Bi₄Cu₄W₇O₃₂Se in No. 1 by HSE06 (remark: the magnetic order is undecided) → largest atomic moment 0.74 μB, magnetisation 0.04 T, lead of parallel spins over the best other order 0.0 meV per magnetic atom
Ta₃O₈ in No. 26 by HSE06 → formation energy -2.7 eV per atom
spinel zinc gallate in No. 227 by r2SCAN+rVV10 → density-of-states mass of the electrons 0.26 mₑ, density-of-states mass of the holes 13.07 mₑ, electrons' least distance to the next band, among the states near their edge 3.51 eV, electron mass in the lightest direction 0.27 mₑ, electron mass in the heaviest direction 0.27 mₑ, distance from the electrons' edge to the other spin's 0.00 eV
Li₂GeVO₅ in No. 129 by r2SCAN+U → density 3.78 g/cm³, energy above competing phases 3 meV/atom
(302) Sn₂Pt₃ surface in No. 62 by r2SCAN → surface energy 1.0 J/m²
chalcopyrite magnesium germanium arsenide by G₀W₀@r2SCAN → theoretical excess of the least direct gap over the band gap by G0W0, before the exciton 0.00 eV
AlMg₂CuSe₄ in No. 31 by HSE06 → theoretical least direct gap 2.79 eV
manganese(II) chloride in No. 164 by r2SCAN → volume 24 Å³ per atom